Calculated properties

We ran PBEsol+D3(BJ) on InNaTe2 (space group P-4m2) and found that its computed band gap is 0.68 eV.
When OTl (space group I4/mmm) is calculated with LDA, the computed band gap is 0.00 eV.